compound & system & method & remark & result \\
\hline
Zn at an Ni site in a-Ni60Nb40 & arithmetic mean over sites & RPBE on r2SCAN geometries & not checked against measurements; a learned potential made the glass; only 2 sites gave a value & substitution energy (against bulk Zn and bulk Ni) 0.48 eV \\
one sulfur atom incorporated substitutionally on the titanium sublattice 4.5 Å beneath the C49-TiSi2(021) surface terminated by silicon & lattice parameters a < c < b, relaxed S sits off-site & RPBE on rescaled rev-vdW-DF2 geometries & the same calculation in rev-vdW-DF2 missed its lab check on pure metals; the real surface would probably be partly covered by its own adatoms; metastable, as a structure with a displaced host atom lies lower & substitution energy (S taken from gaseous H2S minus H2, Ti returned to solid Ti) 4.23 eV \\
Al-terminated NiAl(100) with one Al atom in the surface plane replaced by Pt & - & r2SCAN+rVV10 on rescaled rev-vdW-DF2 geometries & the same calculation in rev-vdW-DF2 missed its lab check on pure metals; the clean slab may be magnetic & substitution energy (Pt taken from solid Pt, Al returned to solid Al) -0.79 eV \\
one Nb dopant atom occupying a lattice site in the surface plane of FM Co(0001) & - & rev-vdW-DF2 & this method missed its lab check on pure metals & substitution energy (Nb taken from solid Nb, Co returned to ferromagnetic solid Co) 0.01 eV; segregation energy (from the like site 4.0 Å deep, negative if this site is favored) -0.18 eV \\
Ti in place of one Si atom 0.4 Å below the Si-terminated ZrSi2(021) surface & axes c < a < b, Ti relaxes off the site & BEEF-vdW on rescaled rev-vdW-DF2 geometries & the same calculation in rev-vdW-DF2 missed its lab check on pure metals & substitution energy (Ti taken from solid Ti, Si returned to solid Si) 1.42 eV; segregation energy (from the like site 5.3 Å deep, negative if this site is favored) -0.43 eV \\
substitutional Zn on the Ta site 3.7 Å below the N-terminated ε-TaN(10-11) surface & - & rev-vdW-DF2 & this method missed its lab check on pure metals & substitution energy (Zn taken from solid Zn, Ta returned to solid Ta) 3.97 eV \\
In on Ru's site in amorphous Ru46W28N26 & mean over sites & r2SCAN & not checked against measurements; a learned potential made the glass; the glass settled further at some sites; only 2 sites gave a value & substitution energy (against bulk In and bulk Ru) 0.37 eV \\
Ir-substituted hexagonal MoSi2(10-11) (one Mo site, 2.4 Å below the Si-terminated surface) & - & BEEF-vdW on rescaled rev-vdW-DF2 geometries & the same calculation in rev-vdW-DF2 missed its lab check on pure metals & substitution energy (Ir taken from solid Ir, Mo returned to solid Mo) -0.01 eV; segregation energy (from the like site 4.6 Å deep, negative if this site is favored) -0.64 eV \\
Sb substituting for one Co atom in the top layer of Co/Si-terminated CoSi2(110) & Sb does not stay on-site when relaxed & r2SCAN+rVV10 on rescaled rev-vdW-DF2 geometries & the same calculation in rev-vdW-DF2 missed its lab check on pure metals & substitution energy (Sb taken from gaseous SbH3 minus 3/2 H2, Co returned to ferromagnetic solid Co) -1.21 eV; segregation energy (from the like site 3.8 Å deep, negative if this site is favored) -3.73 eV \\
Sc_Ni defect 3.3 Å beneath the Ni/Si-terminated (010) surface of NiSi & axis convention b < a < c & BEEF-vdW on rescaled rev-vdW-DF2 geometries & the same calculation in rev-vdW-DF2 missed its lab check on pure metals; metastable, as a structure with a displaced host atom lies over 1 eV lower & substitution energy (Sc taken from solid Sc, Ni returned to ferromagnetic solid Ni) 1.64 eV; segregation energy (from the like site 5.0 Å deep, negative if this site is favored) -0.20 eV \\
Al in place of one W atom 1.5 Å below the W(100) surface & - & r2SCAN+rVV10 on rescaled rev-vdW-DF2 geometries & the same calculation in rev-vdW-DF2 missed its lab check on pure metals & substitution energy (Al taken from solid Al, W returned to solid W) 0.40 eV; segregation energy (from the like site 4.6 Å deep, negative if this site is favored) -0.06 eV \\
Y on Ti's site in amorphous Ti42Si8N50 & mean over sites & RPBE on r2SCAN geometries & not checked against measurements; a learned potential made the glass & substitution energy (against bulk Y and bulk Ti) 0.31 eV \\
Pd in place of one Si atom 1.4 Å below the Si-terminated NiSi2(111) surface & - & rev-vdW-DF2 & this method missed its lab check on pure metals & substitution energy (Pd taken from solid Pd, Si returned to solid Si) -0.16 eV; segregation energy (from the like site 4.6 Å deep, negative if this site is favored) 0.44 eV \\
Si-terminated TaSi2(10-12) with one Ta atom 1.2 Å below the surface replaced by Nb & - & BEEF-vdW on rescaled rev-vdW-DF2 geometries & the same calculation in rev-vdW-DF2 missed its lab check on pure metals & substitution energy (Nb taken from solid Nb, Ta returned to solid Ta) -0.26 eV; segregation energy (from the like site 4.2 Å deep, negative if this site is favored) -0.04 eV \\
B at an Zr site in a-ZrB2 & arithmetic mean over sites & r2SCAN & not checked against measurements; a learned potential made the glass & substitution energy (against bulk B and bulk Zr) 3.52 eV \\
Y at an Ta site in a-Ta4N & arithmetic mean over sites & PBEsol on r2SCAN geometries & not checked against measurements; a learned potential made the glass & substitution energy (against bulk Y and bulk Ta) 1.15 eV \\
Re at an Cu site in a-Cu50Ta50 & arithmetic mean over sites & PBEsol on r2SCAN geometries & not checked against measurements; a learned potential made the glass; only 2 sites gave a value & substitution energy (against bulk Re and bulk Cu) -0.01 eV \\
MnP-type RhSi(011) slab with one Nb-for-Si substitution 2.6 Å from its Si-terminated surface & axis convention b < a < c & RPBE on rescaled rev-vdW-DF2 geometries & the same calculation in rev-vdW-DF2 missed its lab check on pure metals & substitution energy (Nb taken from solid Nb, Si returned to solid Si) 1.36 eV \\
Ir in place of one Ta atom 4.6 Å below the Ta(110) surface & - & rev-vdW-DF2 & this method missed its lab check on pure metals & substitution energy (Ir taken from solid Ir, Ta returned to solid Ta) -1.91 eV \\
Si at an W site in a-W64B20N16 & arithmetic mean over sites & r2SCAN & not checked against measurements; a learned potential made the glass & substitution energy (against bulk Si and bulk W) 0.45 eV \\
Mg at an Hf site in a-Hf41Si11N48 & arithmetic mean over sites & r2SCAN & not checked against measurements; a learned potential made the glass & substitution energy (against bulk Mg and bulk Hf) 1.36 eV \\
substitutional Ti at a site 0.3 Å below the Ru(10-11) surface & - & BEEF-vdW on rescaled rev-vdW-DF2 geometries & the same calculation in rev-vdW-DF2 missed its lab check on pure metals & substitution energy (Ti taken from solid Ti, Ru returned to solid Ru) -1.21 eV; segregation energy (from the like site 4.4 Å deep, negative if this site is favored) -0.12 eV \\
single Ir_Al defect 4.0 Å beneath the Al-terminated Al3Ti(110) surface & Ir does not stay on-site when relaxed & BEEF-vdW on rescaled rev-vdW-DF2 geometries & the same calculation in rev-vdW-DF2 missed its lab check on pure metals & substitution energy (Ir taken from solid Ir, Al returned to solid Al) 0.35 eV \\